Simulation summary

1. Ag1 La3 Zn3 (Imm2): r²SCAN real relative permittivity (n² − k²) at 633 nm -11, dielectric loss factor ε″ at 633 nm wavelength 16